r2SCAN gives the complex formed by a F interstitial and an O interstitial in diamond cubic Si (Fd-3m) (net magnetization 0 μB (q = +1), 1 μB (q = 0)) (remark: one charge is never the lowest (negative U); such values missed their lab check) a relaxation energy (charge +1, from the geometry of charge 0) of 0.49 eV, a Huang Rhys factor (charge +1, from the geometry of charge 0) of 12, an effective phonon energy (charge +1, along the +1/0 configuration coordinate) of 39 meV, an effective phonon energy (charge 0, along the +1/0 configuration coordinate) of 20 meV and an emission width at 0 K (hole capture at charge 0) of 0.19 eV. HISS gives the complex formed by an O interstitial and an O interstitial in beta-Si3N4 (net spin moment: 0 μB for charge -2, 1 μB for charge -3, metastable defect configuration for charge -2) (remark: a lower electronic state was found; one charge is never the lowest (negative U); the pair isn't bound at some charges; from an extrapolated curve; such values missed their lab check) a relaxation energy (charge -3, from the geometry of charge -2) of 4.47 eV and a Huang Rhys factor (charge -3, from the geometry of charge -2) of 100. HSE06 predicts that the complex formed by a F atom occupying an O lattice site and a vacant O site in α-quartz SiO2 (net spin moment: 1 μB for charge 0, 0 μB for charge -1, metastable defect configuration for charge -1) (remark: such values missed their lab check) has a relaxation energy (charge 0, from the geometry of charge -1) of 1.49 eV, a Huang Rhys factor (charge 0, from the geometry of charge -1) of 37, an effective phonon energy (charge 0, along the 0/-1 configuration coordinate) of 33 meV, a relaxation energy (charge -1, from the geometry of charge 0) of 1.42 eV, a Huang Rhys factor (charge -1, from the geometry of charge 0) of 35 and an effective phonon energy (charge -1, along the 0/-1 configuration coordinate) of 34 meV. HSE06 gives an Ag atom occupying a Ga lattice site in zincblende GaAs (net magnetization 2 μB (q = 0), 1 μB (q = -1)) (remark: such values missed their lab check) a relaxation energy (charge 0, from the geometry of charge -1) of 0.09 eV, a Huang Rhys factor (charge 0, from the geometry of charge -1) of 6.4, an effective phonon energy (charge 0, along the 0/-1 configuration coordinate) of 12 meV, a relaxation energy (charge -1, from the geometry of charge 0) of 0.10 eV, a Huang Rhys factor (charge -1, from the geometry of charge 0) of 7.0 and an effective phonon energy (charge -1, along the 0/-1 configuration coordinate) of 13 meV. DD-r2SCAN gives a F atom occupying an O lattice site in hafnon (HfSiO4) (net magnetization 0 μB (q = +1), 1 μB (q = 0)) (remark: one charge is never the lowest (negative U); such values missed their lab check) a relaxation energy (charge +1, from the geometry of charge 0) of 3.45 eV and a relaxation energy (charge 0, from the geometry of charge +1) of 1.22 eV. r2SCAN predicts that the complex formed by a Cl atom occupying a C lattice site and a F interstitial in 4H-SiC (C_h site, net magnetic moment 0 μB at q = 0 and 1 μB at q = -1, not the lowest-energy form but a metastable one at q = 0) (remark: a lower electronic state was found; such values missed their lab check) has a relaxation energy (charge 0, from the geometry of charge -1) of 0.48 eV, a Huang Rhys factor (charge 0, from the geometry of charge -1) of 9.7, an effective phonon energy (charge 0, along the 0/-1 configuration coordinate) of 44 meV, a relaxation energy (charge -1, from the geometry of charge 0) of 0.41 eV, a Huang Rhys factor (charge -1, from the geometry of charge 0) of 8.4 and an effective phonon energy (charge -1, along the 0/-1 configuration coordinate) of 42 meV. r2SCAN predicts that the complex formed by a Hf atom occupying a Ga lattice site and a vacant Ga site in beta-Ga2O3 (C2/m) (Ga sites: CN = 4 to O, d_avg = 1.84 Å, and CN = 4 to O, d_avg = 1.84 Å, M = 1 μB (q = -1), 0 μB (q = -2), metastable at q = -1) (remark: it has rearranged away from the named sites; one charge is never the lowest (negative U); from an extrapolated curve; such values missed their lab check) has a relaxation energy (charge -1, from the geometry of charge -2) of 0.58 eV and a Huang Rhys factor (charge -1, from the geometry of charge -2) of 14. DD-r2SCAN gives the complex formed by a Si atom occupying a Hf lattice site and a H interstitial in monoclinic HfO2 (net magnetization 0 μB (q = +1), 1 μB (q = 0)) (remark: one charge is never the lowest (negative U); from an extrapolated curve; such values missed their lab check) a relaxation energy (charge 0, from the geometry of charge +1) of 2.58 eV. r2SCAN gives a Cr atom occupying a Ge lattice site in rutile GeO2 (net magnetization 1 μB (q = +1), 2 μB (q = 0)) (remark: one charge would lose its carrier to a band; from an extrapolated curve; such values missed their lab check) a relaxation energy (charge +1, from the geometry of charge 0) of 0.65 eV and a Huang Rhys factor (charge +1, from the geometry of charge 0) of 8.7. HSE06 gives a H interstitial in zincblende ZnSe (net magnetization 1 μB (q = 0), 0 μB (q = -1)) (remark: one charge is never the lowest (negative U); such values missed their lab check) a relaxation energy (charge 0, from the geometry of charge -1) of 0.83 eV, a Huang Rhys factor (charge 0, from the geometry of charge -1) of 63, an effective phonon energy (charge 0, along the 0/-1 configuration coordinate) of 13 meV, a relaxation energy (charge -1, from the geometry of charge 0) of 0.99 eV, a Huang Rhys factor (charge -1, from the geometry of charge 0) of 53 and an effective phonon energy (charge -1, along the 0/-1 configuration coordinate) of 18 meV. HISS predicts that an Ag atom occupying a Zr lattice site in baddeleyite (ZrO2) (net magnetization 1 μB (q = 0), 0 μB (q = -1)) (remark: one charge is never the lowest (negative U); the same atoms are lower as another defect; such values missed their lab check) has a relaxation energy (charge 0, from the geometry of charge -1) of 1.48 eV, a Huang Rhys factor (charge 0, from the geometry of charge -1) of 37, an effective phonon energy (charge 0, along the 0/-1 configuration coordinate) of 36 meV, a relaxation energy (charge -1, from the geometry of charge 0) of 1.57 eV, a Huang Rhys factor (charge -1, from the geometry of charge 0) of 37 and an effective phonon energy (charge -1, along the 0/-1 configuration coordinate) of 38 meV. r2SCAN gives a Mg atom occupying an Al lattice site in α-Al2O3 (R-3c) (net magnetization 1 μB (q = 0), 0 μB (q = -1)) (remark: depends on the cell's size; from an extrapolated curve; such values missed their lab check) a relaxation energy (charge 0, from the geometry of charge -1) of 0.43 eV and a Huang Rhys factor (charge 0, from the geometry of charge -1) of 4.3.